Calculated properties

## RbPbIrH₆ (P3m1)
DFT (r2SCAN) results
mass density: 6.310 g cm⁻³
mean nearest-neighbour distance: 1.884 Å
a: 5.135 Å
unit cell dimension c: 5.658 Å
average nearest-neighbor distance at the 9-coordinate Rb site: 2.880 Å

## Ag2HgSiSe4 (I-42m)
DFT (r2SCAN) results
mass density: 6.100 g cm⁻³
mean nearest-neighbour distance: 2.433 Å
a: 5.862 Å
unit cell dimension c: 12.04 Å
average nearest-neighbor distance at the 4-coordinate Ag site: 2.639 Å

## Cd₇S₄TeSe₂ (Cm)
hybrid DFT (HSE06) results
mass density: 5.139 g cm⁻³
mean nearest-neighbour distance: 2.586 Å
a: 30.59 Å
lattice parameter b: 4.282 Å
unit cell dimension c: 6.044 Å
conventional-cell β: 101.4 degrees

## SrScF₅ (P1̄)
DFT (PBEsol) results
mass density: 3.571 g cm⁻³
mean nearest-neighbour distance: 2.107 Å
a: 3.335 Å
lattice parameter b: 4.474 Å
unit cell dimension c: 7.548 Å
average nearest-neighbor distance at the 4-coordinate Sc site: 2.021 Å

## La₂Ga₃C (Imm2)
DFT (PBEsol) results
mass density: 6.932 g cm⁻³
mean nearest-neighbour distance: 2.467 Å
a: 3.946 Å
lattice parameter b: 8.936 Å
unit cell dimension c: 6.780 Å
average nearest-neighbor distance at the 3-coordinate Ga site: 2.328 Å

## RbNa2YCl6 (R3)
DFT (PBEsol) results
mass density: 2.515 g cm⁻³
mean nearest-neighbour distance: 2.712 Å
a: 7.142 Å
unit cell dimension c: 19.42 Å
average nearest-neighbor distance at the 6-coordinate Rb site: 3.247 Å

## PbZn₃SSe₃ (Cm)
hybrid DFT (HSE06) results
mass density: 5.559 g cm⁻³
mean nearest-neighbour distance: 2.467 Å
a: 14.38 Å
lattice parameter b: 4.035 Å
unit cell dimension c: 7.241 Å
conventional-cell β: 107.0 degrees

## KSrTi₂O₆ (P4/mmm)
DFT (PBEsol) results
mass density: 4.452 g cm⁻³
mean nearest-neighbour distance: 2.109 Å
a: 5.519 Å
unit cell dimension c: 3.899 Å
average nearest-neighbor distance at the 6-coordinate Ti site: 1.951 Å

## KCaBN₂ (I4̄m2)
DFT (PBEsol) results
mass density: 1.942 g cm⁻³
mean nearest-neighbour distance: 1.825 Å
a: 4.752 Å
unit cell dimension c: 8.933 Å
average nearest-neighbor distance at the 4-coordinate K site: 2.534 Å

## Hf₃Ga₅ (Pmmm)
DFT (r2SCAN) results
mass density: 10.47 g cm⁻³
mean nearest-neighbour distance: 2.798 Å
a: 3.942 Å
lattice parameter b: 4.134 Å
unit cell dimension c: 8.603 Å
average nearest-neighbor distance at the 12-coordinate Hf site: 2.933 Å

## barium fluorosilicate (Fm3̄m)
DFT (PBEsol) results
mass density: 3.000 g cm⁻³
mean nearest-neighbour distance: 1.811 Å
a: 8.521 Å
experiment: BaSiF6 (rhombohedral, R-3m): density = 4.29 g/cm³

## HfCo₃Al₂ (P4/mmm)
DFT (r2SCAN) results
mass density: 8.977 g cm⁻³
mean nearest-neighbour distance: 2.506 Å
a: 2.858 Å
unit cell dimension c: 9.265 Å
average nearest-neighbor distance at the 14-coordinate Hf site: 2.817 Å

## Mg₄NiRh (P2/m)
DFT (r2SCAN) results
mass density: 4.280 g cm⁻³
mean nearest-neighbour distance: 2.642 Å
average distance d_avg from Rh to the 8 nearest atoms: 2.644 Å
average distance d_avg from Ni to the 8 nearest atoms: 2.644 Å

## Hf₃TaO (Pm3̄m)
DFT (r2SCAN) results
mass density: 13.94 g cm⁻³
mean nearest-neighbour distance: 2.402 Å
a: 4.436 Å
average nearest-neighbor distance at the 6-coordinate O site: 2.218 Å

## In₂Al₅Sb₇ (I4̄m2)
DFT (r2SCAN) results
mass density: 4.657 g cm⁻³
mean nearest-neighbour distance: 2.702 Å
a: 4.442 Å
unit cell dimension c: 43.97 Å
average nearest-neighbor distance at the 4-coordinate Sb site: 2.721 Å

## MgAu₂SiTe₄ (I4̄2m)
hybrid DFT (HSE06) results
mass density: 6.498 g cm⁻³
mean nearest-neighbour distance: 2.627 Å
a: 6.312 Å
unit cell dimension c: 12.28 Å
average nearest-neighbor distance at the 4-coordinate Au site: 2.733 Å

## YPd₂Zn (Fm3̄m)
DFT (r2SCAN) results
mass density: 8.607 g cm⁻³
mean nearest-neighbour distance: 2.844 Å
a: 6.568 Å
average nearest-neighbor distance at the 8-coordinate Zn site: 2.844 Å

## ReRuRhGe (F4̄3m)
DFT (PBEsol) results
mass density: 13.61 g cm⁻³
mean nearest-neighbour distance: 2.637 Å
a: 6.090 Å
average nearest-neighbor distance at the 8-coordinate Re site: 2.637 Å

## TaZr₂ (I4/mmm)
DFT (r2SCAN) results
mass density: 9.185 g cm⁻³
mean nearest-neighbour distance: 3.012 Å
a: 3.012 Å
unit cell dimension c: 14.48 Å
average nearest-neighbor distance at the 12-coordinate Ta site: 3.046 Å

## Hf₂TiSiO₈ (I4̄m2)
DFT (r2SCAN) results
mass density: 6.824 g cm⁻³
mean nearest-neighbour distance: 1.778 Å
a: 6.651 Å
unit cell dimension c: 6.172 Å
average distance d_avg from Si to the 4 nearest atoms: 1.635 Å
average distance d_avg from Ti to the 4 nearest atoms: 1.790 Å

## SnO2 (I4/m)
hybrid DFT (HSE06) results
mass density: 5.553 g cm⁻³
mean nearest-neighbour distance: 2.049 Å
a: 10.65 Å
unit cell dimension c: 3.181 Å
average nearest-neighbor distance at the 6-coordinate Sn site: 2.070 Å
experiment: SnO2 (cassiterite, P42/mnm): density = 6.9 g/cm³ (specific gravity)

## AgCuCdSnS₄ (I4̄)
DFT (r2SCAN) results
mass density: 4.836 g cm⁻³
mean nearest-neighbour distance: 2.377 Å
a: 5.720 Å
unit cell dimension c: 11.14 Å
average nearest-neighbor distance at the 4-coordinate Sn site: 2.435 Å

## In5P2As3 (I-4m2)
DFT (r2SCAN) results
mass density: 5.223 g cm⁻³
mean nearest-neighbour distance: 2.599 Å
a: 4.263 Å
unit cell dimension c: 30.12 Å
average nearest-neighbor distance at the 4-coordinate As site: 2.632 Å

## YFClI (R3m)
rVV10 results
mass density: 4.527 g cm⁻³
mean nearest-neighbour distance: 2.687 Å
a: 4.027 Å
unit cell dimension c: 21.17 Å
average nearest-neighbor distance at the 3-coordinate Y site: 2.325 Å

## TiIrCdAl (F4̄3m)
DFT (r2SCAN) results
mass density: 10.01 g cm⁻³
mean nearest-neighbour distance: 2.734 Å
a: 6.314 Å
average nearest-neighbor distance at the 8-coordinate Cd site: 2.734 Å

## CdGaPSe (R3m)
DFT (r2SCAN) results
mass density: 5.051 g cm⁻³
mean nearest-neighbour distance: 2.450 Å
a: 4.012 Å
unit cell dimension c: 20.66 Å
average nearest-neighbor distance at the 4-coordinate Ga site: 2.424 Å

## Na₈Se₃O (Pm3̄m)
DFT (PBEsol) results
mass density: 2.655 g cm⁻³
mean nearest-neighbour distance: 2.684 Å
a: 6.489 Å
average distance d_avg from O to the 8 nearest atoms: 2.619 Å
average distance d_avg from Se to the 8 nearest atoms: 2.879 Å

## CaPbZr2O6 (Imm2)
hybrid DFT (HSE06) results
mass density: 6.448 g cm⁻³
mean nearest-neighbour distance: 2.162 Å
a: 5.808 Å
lattice parameter b: 8.086 Å
unit cell dimension c: 5.766 Å
average distance d_avg from Zr to the 6 nearest atoms: 2.096 Å

## α-Sn (Fd-3m), +2.4% biaxial strain in the (001) plane
DFT (r2SCAN) results
mass density: 5.431 g cm⁻³
mean nearest-neighbour distance: 2.869 Å
shortest Sn–neighbor distance in the first coordination shell: 2.869 Å
d_max from Sn to its first coordination shell: 2.869 Å
ε⊥ (normal to the (001) plane): -2.271 %
experiment: unstrained Sn (gray, cubic, Fd-3m): density = 5.769 g/cm³ (298 K)

## Ti₂Te₅S (Pm)
r²SCAN+D3(BJ) results
mass density: 6.159 g cm⁻³
mean nearest-neighbour distance: 2.663 Å
a: 5.735 Å
lattice parameter b: 3.696 Å
unit cell dimension c: 9.869 Å
conventional-cell β: 99.27 degrees

## PtSeO₄ (I4̄)
DFT (r2SCAN) results
remark: doubtful: two programs disagree under PBEsol
mass density: 6.930 g cm⁻³
mean nearest-neighbour distance: 1.740 Å
average nearest-neighbor distance at the 4-coordinate Se site: 1.685 Å

## NaSrCaInBr₆ (R3)
DFT (r2SCAN) results
mass density: 3.534 g cm⁻³
mean nearest-neighbour distance: 2.959 Å
a: 7.711 Å
unit cell dimension c: 20.39 Å
average nearest-neighbor distance at the 6-coordinate Sr site: 3.052 Å